transition-state theory on rev-vdW-DF2//r2SCAN+rVV10 predicts that the reaction Mo(CO)6 → Mo(CO)5* + CO at a full inhibitor layer of acetylacetone (enol) (bound by Hacac + NH2* → C5H7O2* + NH3; 3.4 per nm²), less one molecule per cell, on amorphous Si3N4 surface with 4.3 NH2 nm⁻² and 4.3 NH nm⁻² (1.16 nm² cell, gas at 10 Pa) (remark: not checked against measurements; from a constrained structure, not a true saddle; its edge-sharing tetrahedra may be unusually reactive; one patch of a glass that a learned potential made; the slab has a lower form; with estimated vibrations) has a log10 of the net rate per site in s⁻¹, ignoring competing reactions (150 °C) of -19.5, a log10 of the net rate per site in s⁻¹, ignoring competing reactions (250 °C) of -15.8 and a log10 of the net rate per site in s⁻¹, ignoring competing reactions (350 °C) of -13.3. transition-state theory on optB88-vdW//r2SCAN+rVV10 predicts that the reaction O-H* + Ru(dmbd)(CO)3 → O-Ru(CO)3(dmbd·H)* (Ru(dmbd)(CO)3 = tricarbonyl(2,3-dimethylbutadiene)ruthenium) at a full inhibitor layer of acetic acid (bound by AcOH + OH* → C2H3O2* + H2O; 0.7 per nm²) on SiOCH, modeled as methylated amorphous SiO2 with 2.8 Si-CH3 and 1.4 OH per nm² (1.45 nm² cell, gas at 10 Pa) (remark: not checked against measurements; an unconfirmed saddle; one patch of a glass that a learned potential made; the product can fall back, so it assumes a further step that takes 1 s; the slab may have a lower form; with estimated vibrations) has a log10 of the net rate per site in s⁻¹, ignoring competing reactions (150 °C) of -31.4, a log10 of the net rate per site in s⁻¹, ignoring competing reactions (250 °C) of -28.3 and a log10 of the net rate per site in s⁻¹, ignoring competing reactions (350 °C) of -26.2. transition-state theory on optB88-vdW//r2SCAN+rVV10 gives the reaction CHO2* + H2 → HCOOH + H* at a full inhibitor layer of HCOOH (bound by HCOOH → CHO2* + ½ H2; 7.6 per nm²) on pristine Ru(0001) (1.57 nm² cell, gas at 10 Pa) (remark: r2SCAN+rVV10 missed its lab check on layers' densities and losses) a log10 of the net rate per site in s⁻¹, ignoring competing reactions (150 °C) of -6.6, a log10 of the net rate per site in s⁻¹, ignoring competing reactions (250 °C) of -4.9, a log10 of the net rate per site in s⁻¹, ignoring competing reactions (350 °C) of -3.8 and a log10 of the net rate per site in s⁻¹, ignoring competing reactions (450 °C) of -2.9. transition-state theory on HSE06-D3(BJ)//r2SCAN+rVV10 predicts that the reaction C4H9S* + H* → BuSH at a full inhibitor layer of butanethiol (bound by BuSH + OH* → C4H9S* + H2O; 3.3 per nm²) on a-HfO2 (6.7 OH/nm²) (1.19 nm² cell) (remark: r2SCAN+rVV10 missed its lab check on layers' densities and losses; one patch of a glass that a learned potential made) has a log10 of the net rate per site in s⁻¹, ignoring competing reactions (150 °C) of -11.1, a log10 of the net rate per site in s⁻¹, ignoring competing reactions (250 °C) of -5.5, a log10 of the net rate per site in s⁻¹, ignoring competing reactions (350 °C) of -1.8 and a log10 of the net rate per site in s⁻¹, ignoring competing reactions (450 °C) of 0.9. transition-state theory on r2SCAN+rVV10 predicts that the reaction TaCl5 → TaCl4* + Cl* at a full inhibitor layer of aniline (bound by aniline → C6H6N* + ½ H2; 2.0 per nm²), less one molecule per cell, on pristine W(110) (1.48 nm² cell, gas at 10 Pa) (remark: not checked against measurements; the inhibitors move aside, over an unknown barrier; the product can fall back, so it assumes a further step that takes 1 s; with estimated vibrations) has a log10 of the net rate per site in s⁻¹, ignoring competing reactions (250 °C) of -0.2, a log10 of the net rate per site in s⁻¹, ignoring competing reactions (400 °C) of -0.1 and a log10 of the net rate per site in s⁻¹, ignoring competing reactions (550 °C) of -0.1. transition-state theory on rev-vdW-DF2//r2SCAN+rVV10 predicts that the reaction Ru(PhEt)(Et-chd) → Ru(PhEt)* + Et-chd* (Ru(PhEt)(Et-chd) = (1-ethyl-1,4-cyclohexadiene)(ethylbenzene)ruthenium) at a full inhibitor layer of butanal (bound by butanal → C4H7O* + ½ H2; 5.6 per nm²), less one molecule per cell, on clean TiN(100) surface (1.78 nm² cell, gas at 10 Pa) (remark: not checked against measurements; a structure isn't fully relaxed; from a constrained structure, not a true saddle; the final products' energy is unknown; with estimated vibrations) has a log10 of the net rate per site in s⁻¹, ignoring competing reactions (150 °C) of -57.5, a log10 of the net rate per site in s⁻¹, ignoring competing reactions (250 °C) of -46.7 and a log10 of the net rate per site in s⁻¹, ignoring competing reactions (350 °C) of -39.4. transition-state theory on rev-vdW-DF2//r2SCAN+rVV10 gives the reaction Mo(CO)6 → Mo(CO)5* + CO at a full inhibitor layer of methanesulfonic acid (bound by MeSO3H + OH* → CH3SO3* + H2O; 3.6 per nm²), less one molecule per cell, on a-Al2O3 (7.2 OH/nm²) (1.11 nm² cell, gas at 10 Pa) (remark: not checked against measurements; from a constrained structure, not a true saddle; one patch of a glass that a learned potential made; the slab has a lower form; with estimated vibrations) a log10 of the net rate per site in s⁻¹, ignoring competing reactions (150 °C) of -17.3, a log10 of the net rate per site in s⁻¹, ignoring competing reactions (250 °C) of -13.9 and a log10 of the net rate per site in s⁻¹, ignoring competing reactions (350 °C) of -11.6. transition-state theory on r2SCAN+rVV10 predicts that the reaction O-[C3H9Si]* + Hf(NMe2)4 → O-Hf(NMe2)3* + [C3H9Si]NMe2 (Hf(NMe2)4 = tetrakis(dimethylamido)hafnium) at a full inhibitor layer of (dimethylamino)trimethylsilane (bound by SiMe3(NMe2) + H* → SiC3H9* + C2H7N; 3.9 per nm²), less one molecule per cell, on a-Ta2O5 (4.7 OH/nm²) (1.27 nm² cell, gas at 10 Pa) (remark: not checked against measurements; from a constrained structure, not a true saddle; one patch of a glass that a learned potential made; the slab has a lower form; with estimated vibrations) has a log10 of the net rate per site in s⁻¹, ignoring competing reactions (150 °C) of -21.9, a log10 of the net rate per site in s⁻¹, ignoring competing reactions (250 °C) of -18.8 and a log10 of the net rate per site in s⁻¹, ignoring competing reactions (350 °C) of -16.6.